- the reaction BH2OC(CH3)(CHC(CH3)(O))* → BHOC(CH3)(CHC(CH3)(O))* + H* on Mo(321): optB88-vdW//rev-vdW-DF2 (remark: not checked against measurements) Δ$_r$E for separately adsorbed species -0.61 eV
- clean Ru(0001), reaction Ru(EtCp)(NC4H4) → C11H12NRu* + H* (by C-H scission; Ru(EtCp)(NC4H4) = (ethylcyclopentadienyl)(pyrrolyl)ruthenium) at a full inhibitor layer of acetic acid (bound by AcOH → C2H3O2* + ½ H2; 7.6 per nm²), less one molecule per cell,, cell footprint 1.57 nm²: r²SCAN+rVV10 (remark: not checked against measurements) reaction energy from the separated reactants to the adsorbed products 0.52 eV